DFT results

Crystal & Theory & Final-state energy relative to the initial state of the hop [eV] & Migration barrier height ΔE$_{m}$ [eV] \\
\hline
carbon migrating across the O–Si(IV)–O unit around site 79 in SiO$_{2}$ glass (model A, 137° and 138° Si–O–Si bridges) & r2SCAN (VASP, relaxed) & -0.00846 & 2.83 \\
boron diffusion via Si⁰-Si³⁺-O in the rough Si(001)/SiO$_{2}$ interface model (entry 19, d(Si-Si) = 2.35 Å, ∠Si-O-Si = 140°) & HSE06 (CP2K, on relaxed structures) & 1.24 & 2.31 \\
O diffusion hop along the Ge–CH$_{2}$–Si⁴⁺ path with Ge on one Si⁴⁺ site and CH$_{2}$ on the O site in a-SiO$_{2}$ (model B, across 1, ∠Si–O–Si = 114°) at strain ε = -2.1% & HSE06 (VASP, on relaxed structures) & -0.611 & 0.0247 \\
interfacial beryllium migration via the Si⁰-Si²⁺-O route in Si(001)/SiO$_{2}$ (structural model A, entry 3, d_Si-Si = 2.40 Å, θ_Si-O-Si = 126°) & PET-MAD (a learned potential) & -1.54 & 0.477 \\
O hopping along Si⁰-Si¹⁺-O at a Si(111)/SiO2 interface, model E (entry 21: Si-Si 2.38 Å, Si-O-Si 127°) at -1.5% strain with charge +1 & PET-MAD (a learned potential) & 5.27 & 5.27 \\
Si⁴⁺–O–Si⁴⁺ diffusion path of sulfur across site 1 (Si–O–Si = 119°) in a-SiO$_{2}$ structure A & PET-MAD (a learned potential) & -0.0225 & 0.732 \\
Si migration along O-Si⁴⁺-O at the Si(001)/SiO$_{2}$ interface under +0.7% strain (model A, around site 31, Si-O-Si angles 161° and 148°) & HSE06 (CP2K, on relaxed structures, mesh: 1) & -0.819 & 0.968 \\
S hopping along Si³⁺-O-Pt(for Si⁴⁺) at a Si(110)/SiO2 interface, model C (across 12: Si-O-Si 136°) at -0.1% strain & DFT-HSE06 & -2.77 & 0.558 \\
O hopping along Si²⁺-CH2(for O)-Si⁴⁺ at a Si(001)/SiO2 interface, model B (across 30: Si-O-Si 160°) & PET-MAD (a learned potential) & -0.337 & 1.89 \\
Pd hopping along Si⁴⁺-O-Si⁴⁺ in amorphous SiO2, model A (across 5: Si-O-Si 125°) with charge +1 & PET-MAD (a learned potential) & 0.484 & 0.484 \\
B hopping along Si³⁺-N(for O)-Ge(for Si⁴⁺) at a Si(001)/SiO2 interface, model B (across 25: Si-O-Si 153°) at +6.0% strain & PET-MAD (a learned potential) & -0.553 & 0.371 \\
S hopping along Ge(for Si¹⁺)-Te(for O)-Si⁴⁺ at a Si(111)/SiO2 interface, model C (across 30: Si-O-Si 144°) & PET-MAD (a learned potential) & 0.109 & 0.994 \\